Computed values

In₂EuAs₂ (P6₃/mmc), -1% [11̄00] uniaxial strain by DFT (PBEsol) -> mean transverse strain ε_trans 0.305 %
Ni₂SeTe (P3̄m1), fixed Cr₂SeTe cell by SCAN -> net spin moment 0.23 μB/atom
CuLiF₂ (P4/mmm) by SevenNet-l3i5 (machine-learned potential) (remark: doubtful: it relaxed to a cell whose proportions differ from the given one's by over 8%) -> volume per atom 10.8 Å^3/atom
Al₂PAs (Cm) by DFT (PBE) -> longitudinal acoustic velocity (polycrystalline average) 6.653 km s⁻¹, polycrystalline transverse sound velocity 3.804 km s⁻¹, Debye temperature ΘD from the average sound velocity 448.1 K